First-principles data

* diamond (carbon), fluorine interstitial, neutral charge state with 1 unpaired electron: HSE06 (remark: from a small supercell, whose images affect the defect strongly; rough, as an atom is too loosely held to be harmonic) F–C stretching force constant for the nearest C atom 42.5 eV/Å², F–C stretching force constant for the 2nd nearest C atom 10.8 eV/Å², spring constant for stretching between fluorine and the 3rd closest carbon atom 15.2 eV/Å², radial spring constant between fluorine and the 4th to 5th closest carbon atoms 14.4 eV/Å²